InGaZnO$_4$ (amorphous), O atom (bonded to 2 Ga and 1 Zn; to 1 In, 2 Ga and 1 Zn without the defect; 2.67 Å from the defect) at an O vacancy (charge +2; the missing O was bonded to 2 Ga and 1 Zn; nearest metals Ga at 2.3 Å, Zn at 2.6 Å, Ga at 3.0 Å, Ga at 3.4 Å and Zn at 3.4 Å)
functional: HSE06 on r2SCAN geometries
remark: such values missed their lab check; a learned potential made the glass
¹⁷O quadrupole coupling constant (C_Q): 5.30 MHz

Ta2Si in I4/mcm, Si on Ta's site
functional: RPBE + dilute-defect thermodynamics with r2SCAN vibrations
remark: not checked against measurements
log10 of the equilibrium defect concentration per lattice site at 400 °C in the stoichiometric crystal: -16.8
log10 of the equilibrium defect concentration per lattice site at 400 °C with 0.2 at.% excess Si: -2.7
log10 of the equilibrium defect concentration per lattice site at 400 °C with 0.2 at.% excess Ta: -36.6

loss of F⁻ from AlFCl2 on gas-phase electron attachment to leave neutral AlCl2
functional: r2SCAN-D4//ωB97X-D3(BJ)
remark: not checked against measurements
thermodynamic threshold (T = 0 K): 3.17 eV

otherwise H-covered Si0.5Ge0.5(001)-2×1, strained to the lattice of Si (−2.0%), reaction SiH2Cl2(g) → SiH2Cl* + Cl* (dissociative adsorption) at the two atoms of one dimer (bare Ge and bare Ge), 2.36 nm² cell
functional: transition-state theory on HSE06-D3(BJ)//r2SCAN+rVV10 with a ωB97M-V cluster correction
remark: r2SCAN+rVV10 missed its lab check on barriers; one random arrangement of the alloy
log10(k/s⁻¹) from the adsorbed state at 800 °C: 9.2
log10(k/s⁻¹) from the adsorbed state at 1000 °C: 9.6

clean Ru(0001), reaction MoCl5 → MoCl5* (between the inhibitors) at a full inhibitor layer of acetylacetone (enol) (bound by Hacac → C5H7O2* + ½ H2; 2.5 per nm²), 1.57 nm² slab cell, gas phase at 10 Pa
functional: transition-state theory on optB88-vdW//r2SCAN+rVV10
remark: not checked against measurements; from a constrained structure, not a true saddle; the adsorbed precursor is ionized, so this holds only at about one per cell; the inhibitors move aside, over an unknown barrier; the top may be a constrained point on the way into the layer; with estimated vibrations
base-10 logarithm of the unimolecular rate constant from the adsorbed state in s⁻¹ at 400 °C: 6.6

amorphous HfO2 between TiN(001) electrodes with 5.2 more O per nm², O atom (bonded to 2 Ti at 1.85 to 2.08 Å and 1 Hf at 2.06 Å; 2.4 Å from the defect's centre; 1.5 Å outside the electrode's outer plane) at interstitial F (2.5 Å into the amorphous HfO2 from the electrode's outer plane) in a stack
functional: r2SCAN ΔSCF
remark: atoms' shifts narrowly missed their lab check; one small model of the interface; the stack has a lower, rebuilt form; includes a wider rearrangement of the stack; atoms move off their sites; the oxide's binding energies are probably too high
oxygen 1s photoelectron binding energy E$_b$ below the Fermi level, calibrated to one experimental reference line: 529.31 eV

wurtzite ZnS alloyed with Cd at 25% of the cation sites, stress-free, Zn$_{36}$Cd$_{12}$S$_{48}$ SQS supercell, one configuration
functional: HSE06
remark: this method missed its lab check
theoretical band gap (counting any defect levels): 2.95 eV

one Sr atom on suspended graphene with a H-saturated double vacancy, each of its 4 edge atoms bearing one H, where the atom settles on the sheet
functional: r2SCAN+rVV10
net Bader charge of Sr: 1.40 e
site-projected moment of Sr (Hirshfeld scheme): 0.00 μ_B
total magnetization: 0 μ_B
nearest-neighbour Sr–C distance: 2.50 angstrom